Computed values

With RPBE//rev-vdW-DF2, we obtain for SiHCl* dissociation into SiCl* and H* on the Si-terminated C49-TiSi2(021) surface (a < c < b) a forward activation barrier from the adsorbed reactant of 0.31 eV.
With rev-vdW-DF2, we obtain for the decomposition of adsorbed SiClF3 to adsorbed SiF3 and adsorbed Cl on the silicon-terminated (10-11) face of hexagonal MoSi2 (remark: this method missed its lab check) a forward activation barrier from the adsorbed reactant of 0.71 eV and an apparent activation barrier, referenced to the gas-phase reactant of 0.43 eV.
With RPBE//rev-vdW-DF2, we obtain for CCHCH(O)CH2CC(a) → CCCH2CH(O)CC(a) + H(a) on the W(110) facet a forward activation barrier from the adsorbed reactant of 0.82 eV.
With rev-vdW-DF2, we obtain for the bond-breaking step that turns adsorbed CH3N into adsorbed CH3 plus nitrogen adatom on Ni/Si-terminated NiSi(111) (remark: this method missed its lab check) a forward activation barrier from the adsorbed reactant of 2.15 eV.
With RPBE//rev-vdW-DF2, we obtain for SiN* dissociation to N* and Si* on the Rh(111) surface a forward activation barrier from the adsorbed reactant of 0.29 eV.
With rev-vdW-DF2, we obtain for the reaction CH2N* → HCN* + H* on Si-terminated ZrSi2(021) (axes c < a < b) (remark: this method missed its lab check) a forward activation barrier from the adsorbed reactant of 1.17 eV.
Calculations on the reaction Mo((CH3)3CN)2(NH)* → Mo((CH3)3CN)(NH)* + (CH3)3CN* on Mo/N-terminated β-Mo2N(001) with r2SCAN+rVV10//rev-vdW-DF2 (remark: the same calculation in rev-vdW-DF2 missed its lab check; the program warned about an electronic state) yield a forward activation barrier from the adsorbed reactant of 1.20 eV.
Calculations on the bond-breaking step Al(N(CH3)2)Br2_ads → Al(N(CH3)2)Br_ads + Br_ads on the Al/Sc-terminated Al3Sc(111) slab with RPBE//rev-vdW-DF2 yield a forward activation barrier from the adsorbed reactant of 0.06 eV and an apparent activation barrier, referenced to the gas-phase reactant of -0.74 eV.
Calculations on the reaction Co(iPr-dad)2* → Co(CH3CH(CH3)NCHCNCH(CH3)CH3)(iPr-dad)* + H* on Si-terminated CoSi2(111) (iPr-dad: 1,4-diisopropyl-1,4-diazabutadiene) with optB88-vdW//rev-vdW-DF2 (remark: the same calculation in rev-vdW-DF2 missed its lab check) yield a forward activation barrier from the adsorbed reactant of 0.92 eV and an apparent activation barrier, referenced to the gas-phase reactant of -0.78 eV.
Calculations on the bond-breaking step that turns adsorbed CH2CC into adsorbed CHCC plus hydrogen adatom on Al/Co-terminated CoAl(110) with RPBE//rev-vdW-DF2 yield a forward activation barrier from the adsorbed reactant of 1.12 eV.
With r2SCAN+rVV10//rev-vdW-DF2, we obtain for NH2NH(a) → NH2(a) + NH(a) on the ruthenium (10-11) surface (remark: the same calculation in rev-vdW-DF2 missed its lab check) a forward activation barrier from the adsorbed reactant of 0.61 eV.
With RPBE//rev-vdW-DF2, we obtain for Br atom transfer from adsorbed SiBr2CH3 to the Si-terminated Mo3Si(110) surface, leaving SiBrCH3* a forward activation barrier from the adsorbed reactant of 0.23 eV.